Simulation summary

r²SCAN+rVV10 gives HfO₂:Be (Pca2₁, 3.12% cation-site substitution, 1.56% of O sites vacant for charge balance) (Hf₃₁BeO₆₃ SQS (one configuration), (111) film strained biaxially by 0%, collective polarization reversal, anions crossing the cation planes, Pbcm-mediated) a volume per cation at the transition state of 32.50 Å3 and a theoretical E_gap (at the transition state) of 3.75 eV.
rev-vdW-DF2 predicts that the band of the bend of OH bonded to Hf (one mode per cell) at the reacting site before the step O-H* + TiCl4 → O-TiCl3* + HCl on OH-covered monoclinic HfO₂(1̄11) (2.3 terminal OH nm⁻², 2.3 bridging OH nm⁻²) (1.3 nm² surface cell) (remark: such values missed their lab check in r2SCAN+rVV10) has a wave number (harmonic) of 682 cm^-1.
rev-vdW-DF2 predicts that subsurface S interstitial at the Si-terminated NiSi₂(111) surface (2.0 S nm⁻², minimum-energy subsurface site no deeper than 2.58 Å) (remark: this method missed its lab check on pure metals; a host atom moved far off its site; metastable, as a structure with a displaced host atom lies lower) has an energy change on absorbing S from H₂S(g) and releasing H₂(g) (negative if energetically favourable) of 2.71 eV and a relative energy vs. surface S of 3.75 eV.
harmonic transition-state theory on optB88-vdW//rev-vdW-DF2 predicts that the splitting of adsorbed SiBr₂I₂ into adsorbed SiBrI₂ and one bromine adatom on the silicon-terminated (210) face of HfSi (axis lengths b < c < a) (remark: the same calculation in rev-vdW-DF2 missed its lab check on barriers; an adsorbate has partly split; it probably has a faster way to split) has a log10 of the rate constant of the forward reaction in s⁻¹ at 200 °C of 10.2, a log10 of the rate constant of the forward reaction in s⁻¹ at 300 °C of 10.6 and a log10 of the rate constant of the forward reaction in s⁻¹ at 400 °C of 10.8.